Simulation summary

non-crystalline In–Ga–Zn oxide with [In]:[Ga]:[Zn] = 4:2:3, O atom (bonded to 1 In, 1 Ga and 2 Zn; 2.94 Å from the defect) at an O vacancy holding two H (charge +2; as one H on metal and a hydroxyl; the missing O was bonded to 2 In and 2 Ga; nearest metals Ga at 1.8 Å, Ga at 2.2 Å, In at 2.4 Å, In at 2.5 Å and Zn at 3.5 Å) by LAK on r2SCAN geometries (remark: such values missed their lab check; a learned potential made the glass) => electric quadrupole coupling constant C_Q of the O-17 nucleus 4.62 MHz